| Compound | Space group | Method | Volume [Å³ per atom] |
|---|---|---|---|
| InGa3AlAs5 | R3m | r2SCAN+D3(BJ) | 23.6 |
| PdAu2Zn | P4mm | PBEsol | 15.4 |